Calculated properties

WRb2ClI3Br2 in Cm, No. 8 by PET-MAD-S 1.6 (machine-learned potential) → bulk elastic modulus 12 GPa
NiPt3RhW in Cmcm, No. 63 by DFT (PBEsol) → bulk elastic modulus 288 GPa